r²SCAN molecular dynamics gives one impact of a neutral 25 eV Ar atom on W(110) without adsorbates (incident along the normal, on a line that passes 0.87 Å from W at the top and 0.84 Å from W 2.1 Å below the top, slab at 0 K, depths below the host's highest atom, negative above it) (remark: one trajectory, not a mean) a depth of the incident particle at 1.2 fs of -4.17 Å, a depth of the incident particle at 7.1 fs of -3.52 Å, a depth of the incident particle at 13 fs of -2.87 Å, a depth of the incident particle at 19 fs of -2.22 Å, a depth of the incident particle at 25.3 fs of -1.58 Å and a depth of the incident particle at 30 fs of -1.24 Å.

r²SCAN molecular dynamics predicts that one impact of a neutral 4 eV Xe atom on bare Pt(111) (incident at 45° from the normal, on a line that passes 1.69 Å from Pt at the top and 0.41 Å from Pt at the top, slab at 0 K, depths below the host's highest atom, negative above it) (remark: one trajectory, not a mean) has a depth of the incident particle at 143 fs of -2.15 Å, a depth of the incident particle at 179 fs of -2.28 Å, a depth of the incident particle at 245 fs of -2.83 Å, a depth of the incident particle at 305 fs of -3.42 Å, a depth of the incident particle at 365 fs of -3.99 Å and a depth of the incident particle at 425 fs of -4.55 Å.

r²SCAN molecular dynamics predicts that one impact of a neutral 5 eV Cl atom on bare monoclinic HfO2(-111) (incident along the normal, aimed at a point 0.1 Å from the highest Hf atom, on a line that passes 1.69 Å from O at the top and 0.10 Å from Hf 0.9 Å below the top, slab at 0 K, depths below the host's highest atom, negative above it) (remark: one trajectory, not a mean) has a depth of the incident particle at 1.3 fs of -3.53 Å, a depth of the incident particle at 13.2 fs of -2.90 Å, a depth of the incident particle at 24.9 fs of -2.27 Å, a depth of the incident particle at 36.2 fs of -1.64 Å, a depth of the incident particle at 51 fs of -0.97 Å and a depth of the incident particle at 53.2 fs of -0.94 Å.

r²SCAN molecular dynamics gives one impact of a neutral 50 eV Ar atom on p(2×2) asymmetric-dimer model of clean Si(100) (incident along the normal, aimed at a point 0.1 Å from the middle of the widest gap between the top atoms, on a line that passes 2.00 Å from Si 1.4 Å below the top and 0.10 Å from Si 2.7 Å below the top, slab at 0 K, at the moment of the greatest force on the projectile) (remark: the slab is thin for this impact; one trajectory, not a mean) a vertical distance of the projectile below the host's top atom (negative above it) of 1.55 Å.